Computed values

amorphous HfO2 with 6.7 F atoms/nm², surface F atom (bonded to Si of the adsorbate; 1.9 Å below the adsorbate-free surface's top heavy atom) beside reacted Si2Cl6 (split into Cl5FSi2 (with F from the slab, on Hf) and Cl (on Hf)), adsorption density 0.84 nm⁻² / PBEsol ΔSCF on r2SCAN+rVV10 geometries (remark: its lab check passed, but had no case like this; one small patch, and a learned potential made the glass; the surface is metastable, as it has a lower form; other products may be lower) / core-level F 1s binding energy (from the vacuum level of the adsorbate-free surface, calibrated to one measured line): 692.80 eV